First-principles data

Task: estimate the GGA-PBE result for Hf3WSi2 [C2].
Answer: mean distance from the Hf site to its 15 nearest neighbours 3.115 Å